DFT results

* bare Ir(111), surface Ir atom (bonded to 9 Ir, and to Sn of the adsorbate; level with the adsorbate-free surface's top heavy atom; one of 2 alike) beside intact adsorbed Sn(NMe2)4, coverage 0.98 per nm²: RPBE ΔSCF on r2SCAN+rVV10 geometries (remark: its lab check passed, but had no case like this; partly dissociated, with a bond stretched by over 18%; at best metastable, as a reacted form is lower) E<sub>B</sub>(Ir 4f7/2) (E<sub>F</sub> = 0, calibrated to one experimental line) 60.31 eV, ΔE<sub>B</sub>(Ir 4f7/2) relative to the substrate line -0.50 eV